mBEEF predicts that a (100) slab of tetragonal SrMgPd₂Ga in I-4m2, no. 119 (8.4-Å-thick slab) has a calculated band gap of 0.00 eV.
PBEsol gives Cr substituting for Cd in CdSe in Fm-3m (1 in 27) a substitution energy of 0.14 eV.